Calculated properties

DFT-r2SCAN gives MgIr2In [Fm-3m] an atomic volume of 15.7 Å^3/atom.
DFT-r2SCAN predicts that PtPdAcO₆ [#163] has an atomic volume of 14.2 Å^3/atom.
DFT-r2SCAN predicts that Ga₆In₁₂Ag [#148] has an atomic volume of 24.6 Å^3/atom.
DFT-r2SCAN gives Cu₃GeF₈ [#21] an atomic volume of 13.5 Å^3/atom.
DFT-r2SCAN predicts that CaNb2Rh3 [P4/mmm] has an atomic volume of 17.6 Å^3/atom.
r²SCAN+U+rVV10 gives KFe2Cl6 [P-1] an atomic volume of 26.0 Å^3/atom.
r²SCAN+rVV10 gives Bi₂RhHo₆ [#189] an atomic volume of 27.0 Å^3/atom.
r²SCAN+rVV10 gives EuRbCl₃ [#62] an atomic volume of 32.1 Å^3/atom.
DFT-r2SCAN gives Cu2TeSe3 [Cc] an atomic volume of 23.3 Å^3/atom.
DFT-r2SCAN gives Ni₄Ti₂HfAs₄ [#6] an atomic volume of 15.0 Å^3/atom.
r²SCAN+rVV10 gives Rb2BaHgCl6 [P21/c] an atomic volume of 32.0 Å^3/atom.
DFT-r2SCAN gives Ag₃CoTi₈ [#123] an atomic volume of 16.4 Å^3/atom.